Simulation summary

When a Hf atom (in HfI2; bonded to 2 I, and to 3 O of the surface) of the adsorbed product of the step O-H* + O-HfI3* → (O)2HfI2* + HI (earlier: HfI4 binds at O-H and loses I as HI) on HfO2(-111) (monoclinic, hydroxylated, 2.3 terminal OH nm⁻² + 2.3 bridging OH nm⁻²) (coverage = 0.76/nm2) is calculated with r2SCAN on r2SCAN+rVV10 geometries (remark: the product may have lower forms), the Bader charge of Hf (ground state) is 2.35 e, the Bader charge of Hf (with the core hole, counting its charge) is 2.34 e and the adsorbate's gain of Bader electrons with the core hole (which overstates the charge transfer) is 0.52.
We ran r2SCAN+rVV10//rev-vdW-DF2 on the reaction AlH(N(CH3)2)2* → Al(N(CH3)2)2* + H* on Al-terminated Al3Ti(110) (remark: this method puts whole depositions too far uphill) and found that its reaction energy (each species adsorbed separately) is 0.14 eV.
We ran rev-vdW-DF2//r2SCAN+rVV10 on the etch step (*NH)(*O)SiF2 + HF(g) + HF(g) → (*O)SiF3···*NH2 + HF(g) (HF adding across the Si-N back bond, with a second HF as the proton's relay; once the site has reacted with 1 HF) on amorphous Si2N2O with 1.7 NH2, 3.4 OH and 3.4 NH per nm² (at the Si that starts bonded to F at 1.58, F at 1.60, O at 1.62 and N at 1.68 Å, 1.18 nm² cell) (remark: not checked against measurements; its edge-sharing tetrahedra may be unusually reactive; one patch of a glass that a learned potential made; one site of one small amorphous model; the surface is metastable, as it has a lower form) and found that its reaction energy (from the separated reactants to the separated products) is -0.37 eV, its reaction energy (from the separated reactants to the adsorbed products, before desorption) is -0.96 eV and its desorption energy of the gaseous product is 0.59 eV.
When the ring-opening step cyclo[CCCHCHCH]* → CCHCHCHC* on the Si-terminated TaSi2(10-12) surface is calculated with RPBE//rev-vdW-DF2 (remark: not checked against measurements; the surface itself rearranges), the reaction energy (each species adsorbed separately) is 0.14 eV.
When the reaction O-H* + MoO2Cl2 → O-MoOCl2(OH)* on a-WO3 with 4.1 OH/nm² (W native oxide model) (1.46 nm² supercell, gas pressure 10 Pa) is calculated with transition-state theory on optB88-vdW//r2SCAN+rVV10 (remark: r2SCAN+rVV10 missed its lab check on sticking probabilities; one patch of a glass that a learned potential made; the product can fall back, so it assumes a further step that takes 1 s; with estimated vibrations), the log10 of the net rate per site in s⁻¹, ignoring competing reactions (150 °C) is -4.0, the log10 of the net rate per site in s⁻¹, ignoring competing reactions (250 °C) is -5.9, the log10 of the net rate per site in s⁻¹, ignoring competing reactions (350 °C) is -7.2 and the log10 of the net rate per site in s⁻¹, ignoring competing reactions (450 °C) is -8.1.
When an O atom (neighbours Ga at 1.82 Å (which has 5 O), Ga at 1.85 Å (4 O), Zn at 2.14 Å (4 O); 1.62 Å from the defect) at an O vacancy holding one H (charge 0; as H on metal; the missing O was bonded to 2 Ga and 2 Zn; nearest metals Zn at 1.8 Å, Ga at 1.9 Å, Zn at 2.2 Å, Ga at 2.3 Å and Ga at 3.2 Å) in amorphous gallium-zinc oxide (5:1 Ga:Zn) is calculated with r2SCAN (remark: not checked against measurements; a learned potential made the glass; this form is never the stable one in HSE06), the isotropic ¹⁷O hyperfine coupling is -42.0 MHz, the principal ¹⁷O hyperfine value (smallest in size) is -20.7 MHz, the principal ¹⁷O hyperfine value (middle in size) is -21.1 MHz and the principal ¹⁷O hyperfine value (largest in size) is -84.0 MHz.
We ran RPBE on rescaled r2SCAN geometries on the Ag-F pair (Ag on Cu's site and F on Cu's site) in Cu (Fm-3m) (108-site supercell, 3.02 Å apart, on lattice sites 3.57 Å apart, sharing 4 host neighbours) (remark: the same calculation in r2SCAN missed its lab check on indium's pairs in Cu and Ag) and found that its binding energy (positive if they attract) is 0.021 eV.
When an F atom (in F4W; bonded to W; one of 2 alike) of reacted WF6 (split into F4W (on Al and Ru) and 2 × F (on Al and Ru)) on bare RuAl (110) substrate (coverage = 1.00/nm2) is calculated with PBEsol ΔSCF on r2SCAN+rVV10 geometries (remark: not checked against measurements; other products may be lower), the core-level F 1s binding-energy shift (relative to F bonded to W in gaseous WF6, after adding the adsorbate-free surface's work function) is -3.81 eV.
When a stack of HfO2/SiO2 on Si0.75Ge0.25(001) strained to Si (interface 2, the first interface of SiO2 with HfO2) is calculated with r2SCAN (remark: one small model of the interface; the alloy is an ordered stand-in; the same calculation in HSE06 missed its lab check), the valence band offset (VBM of amorphous SiO2 less that of amorphous HfO2) is -0.23 eV and the conduction band offset (CBM of amorphous HfO2 less that of amorphous SiO2) is -1.69 eV.
When wurtzite AlN with Mg on 16.7% of the cation sites and Hf on 16.7% of the cation sites ((0001) film at -1% biaxial strain, one quasi-random Al32Mg8Hf8N48 cell) is calculated with r2SCAN (remark: not checked against measurements), the lattice constant a is 3.207 Å and the lattice constant c is 5.095 Å.
When a Si dangling bond (backed by two O and one Ge) with added Cl near the interface of SiO2 on Ge(001) (1.1 Å into the a-SiO2 from interface 2) is calculated with r2SCAN (remark: one site in one model; the site was built around H, so may be tight; a lower structure may be missing; not checked against measurements), the passivation reaction energy (negative if exothermic) exchanging atoms with Cl2 molecules (Fermi level at mid-gap of Ge) is -2.28 eV and the passivation reaction energy (negative if exothermic) from HCl, releasing 1/2 H2 (Fermi level at mid-gap of Ge) is -1.31 eV.
When wurtzite Ga0.75Sc0.25N with 16.7% Al on the cation sublattice (fully relaxed, single Ga28Sc12Al8N48 SQS) is calculated with PBEsol (remark: the same calculation in HSE06 missed its lab check), the calculated band gap (counting any defect levels) is 2.67 eV.
When an O atom (of a hydroxyl; neighbours Zn at 1.98 Å (which has 4 O), In at 2.32 Å (6 O), In at 2.37 Å (7 O); H at 0.990 Å; 0.99 Å from the defect) at interstitial H (charge -1; as a hydroxyl; nearest metals In at 2.6 Å, Zn at 2.6 Å, Ga at 2.7 Å, In at 2.7 Å and In at 2.7 Å) in am-InGaZnO4 is calculated with r2SCAN ΔSCF (remark: a learned potential made the glass; metals trap two of the electrons, and in HSE06 such forms are almost never as stable as charge +1; without the cell's charged background, about 0.2 eV higher per unit of positive charge), the core-level O 1s binding-energy shift (relative to its element's mean in the defect-free film) is 0.00 eV.
We ran scalar-relativistic MP2 on a neutral Li atom interacting with a neutral Co atom in vacuum (lowest state found, impact parameter b = 0, vs. Ecm) (remark: not checked against measurements) and found that its distance of closest approach (at 1000 eV) is 0.2598 Å and its distance of closest approach (at 3000 eV) is 0.1511 Å.
When a substitutional O atom in cubic diamond (C) (1 × 10²⁰ cm⁻³ defects in the -1 charge state, 1 unpaired electron each, excluding scattering by free carriers) is calculated with HSE06 (partly with r2SCAN force constants) + T-matrix and Boltzmann transport (remark: the same calculation in r2SCAN missed its lab check on dopants that give free carriers; leaves out scattering by the defect's spin or reorientation; rough, as its spin state depends on the k-points), the mean phonon-defect scattering rate from the force-constant change alone (4 THz) is 0.41 ns⁻¹, the mean phonon-defect scattering rate from the force-constant change alone (6 THz) is 2.5 ns⁻¹, the mean phonon-defect scattering rate from the force-constant change alone (8 THz) is 12 ns⁻¹, the mean phonon-defect scattering rate from the force-constant change alone (12 THz) is 170 ns⁻¹, the mean phonon-defect scattering rate from the force-constant change alone (16 THz) is 150 ns⁻¹ and the mean phonon-defect scattering rate from the force-constant change alone (24 THz) is 110 ns⁻¹.
When loss of one Cl atom from adsorbed SiBrCl to the surface, forming SiBr* and Cl*, on Si-terminated TiSi2 (C54) (111) is calculated with RPBE//rev-vdW-DF2 (remark: the saddle has no imaginary mode on a rigid slab; the surface itself rearranges), the activation barrier from the adsorbed reactant is 0.75 eV.
We ran r2SCAN+rVV10 on the reaction Et* + H* → C2H6 (ligand's removal by adsorbed hydrogen; following C2H6 → Et* + H*) on bare Mo(110) surface (1.12 nm² simulation cell) and found that its zero-point correction to the activation barrier is 0.00 eV and its zero-point correction to the reaction energy (to the separated products) is 0.16 eV.
When H_i at the Si3N4/GaN interface for both polarities of GaN (2.5 Å deep in a-Si3N4 from interface 2 with the (000-1) N face of GaN, coordination 1 N (q = +1), 1 Si (q = -1)) is calculated with TASK (remark: one site in one model; one charge is only metastable; the H stays a proton, with its electrons on the stack's own atoms; the same calculation in HSE06 missed its lab check), the transition level above valence band of GaN (+1/0) is 3.96 eV.
When regular network O atom close to the interface of amorphous SiO2 on amorphous InGaZnO4 (2.2 Å into the amorphous InGaZnO4 from interface 1, total charge +1, reaction: O-H → H on another O, sought towards the channel's middle) is calculated with r2SCAN + transition-state theory with a kT/h prefactor (remark: one path at one site in one model; not checked against measurements), the log10 of the zero-point-corrected forward rate per second (at 125 °C) is 9.6 and the log10 of the zero-point-corrected forward rate per second (at 400 °C) is 11.2.
We ran RPBE-D3//r2SCAN+rVV10 on Si2Cl6 adsorbed on bare rutile SnO2(110) (coverage 0.78 per nm², intact) (remark: not checked against measurements; depends on the slab's thickness; at best metastable, as a reacted form is lower in r2SCAN+rVV10) and found that its adsorption energy (negative if bound) is -0.68 eV.
We ran r2SCAN + T-matrix and Boltzmann transport on a Pt atom occupying an In lattice site in c-In2O3 (S6 site of the In sublattice, net charge +1, 1x10^20 defects per cm^3, ignoring scattering by free electrons and holes) (remark: this method missed its lab check on dopants that give free carriers; the defect's scattering is probably a little low) and found that its lattice thermal conductivity at 200 K is 21.0 W/(m K), its lattice thermal conductivity at 400 K is 9.25 W/(m K) and its lattice thermal conductivity at 600 K is 6.18 W/(m K).
We ran LAK on V2B3 (Cmcm, No. 63) (remark: not checked against measurements) and found that its ballistic conductance per area (across the (111) plane) is 0.767 ×10¹⁵ S/m² and its ballistic conductance per area (mean over all planes) is 0.744 ×10¹⁵ S/m².
When an isolated Au adatom at the A-type step (square microfacet) of Ni(111) is calculated with transition-state theory on r2SCAN+rVV10 with RPBE's prefactor (remark: this method missed its lab check on barriers), the rate per path of descending the step by a hop (25 °C) is 32000 s⁻¹, the rate per path of descending the step by a hop (100 °C) is 1e+06 s⁻¹, the rate per path of descending the step by a hop (250 °C) is 5.3e+07 s⁻¹ and the rate per path of descending the step by a hop (400 °C) is 4.8e+08 s⁻¹.
When N on O's site next to a vacancy of O in β-Ga2O3 (C2/m) (charge 0, spin 1/2, on the O site with 3 Ga at a mean 1.91 Å and the O site with 4 Ga at a mean 2.01 Å, about Cs symmetry) is calculated with r2SCAN on HSE06 geometries (remark: this charge is never the stable one), the net spin on all the Ga atoms is 0.63 electrons, the net spin on all the N atoms is 0.03 electrons and the net spin on all the O atoms is 0.34 electrons.
When the reaction InI* + F* + SiI4(g) → InI2* + SiFI3(g) at a top In atom (originally bonded to 6 F) on InF3(01-12) (1.17 nm² cell) is calculated with r2SCAN+rVV10 (remark: not checked against measurements; a state may be metastable), the reaction energy of the ligand's uptake is -0.56 eV.
We ran ωB97M(2)//PBE0-D3(BJ) on the gas-phase reaction Fe(thd)3 → Fe(thd)2 + thd (thd: 2,2,6,6-tetramethyl-3,5-heptanedionato) (remark: not checked against measurements; a ground state's spin is unsure) and found that its bond dissociation enthalpy at 298 K is 245.7 kJ/mol.
We ran r2SCAN+rVV10 on a C atom (in C2H6Al; bonded to 3 H and Al; one of 2 alike) of the adsorbed product of the step N-H* + AlMe3 → N-AlMe2* + CH4 on NH2- and NH-covered beta-phase Si3N4(0001) (6.0 and 6.0 per nm², respectively) (coverage = 0.67/nm2) (remark: the product may have lower forms) and found that its shortest bond length C-H is 1.09 Å, its longest bond length C-H is 1.10 Å, its bond length C-Al is 2.00 Å and its height above the adsorbate-free surface's top heavy atom is 1.3 Å.
When an isolated pair of neutral N and Sr atoms (lowest electronic state found, relative to the separate atoms) is calculated with scalar-relativistic PBE0 (remark: not checked against measurements), the interaction energy (0.45 Å apart) is 780.1 eV, the interaction energy (0.5 Å apart) is 580.2 eV, the interaction energy (0.6 Å apart) is 339.6 eV, the interaction energy (0.7 Å apart) is 203.7 eV, the interaction energy (0.8 Å apart) is 120.8 eV and the interaction energy (0.9 Å apart) is 71.02 eV.
We ran r2SCAN on Ag diffusing by the vacancy mechanism in Mo2N (I4_1/amd, No. 141) (Mo-substitutional, in a pair with V_Mo, rich limits at Δμi = 0 or zero vacancy formation energy, whichever is reached first, without other compounds) (remark: this method missed its lab check; the host's order may not be its lowest; the perfect host can distort, which makes this less sure; may not be converged with the cell's size; diffusion in real samples may be far faster) and found that its activation energy of diffusion with equilibrium vacancies (Mo-rich) is 3.16 eV and its activation energy of diffusion with equilibrium vacancies (N-rich) is 3.14 eV.
We ran PBEsol on rutile TiO2 with 1 Al for Ti and 1 F for O in 8 formula units (lowest arrangement found, (110) film clamped to the lattice of RuO2, space group Cm, the ideal rutile cell's axes a ≤ b) (remark: the same calculation in PBEsol on the r2SCAN+rVV10 structure missed its lab check) and found that its optical permittivity along a is 6.47, its optical permittivity along b is 6.47 and its optical permittivity along c is 7.04.
We ran RPBE//rev-vdW-DF2 on O2* → 2 O* on W(110) (remark: not checked against measurements) and found that its reaction energy (each species adsorbed separately) is -6.43 eV.
When gaseous W(OH)4 (name: tetrahydroxotungsten) is calculated with r2SCAN-D4//ωB97X-D3(BJ), the electronic energy of the triplet relative to the singlet is 0.34 eV.